Computed values

According to DFT (r2SCAN), trigonal Sn₂SiGeTe₆ (P31m, trigonal) (remark: doubtful: it includes the strain energy of another functional's geometry) has an E_mix (ref. SnSiTe₃ and SnGeTe₃, both P3̄1m) of 0.933 meV/atom.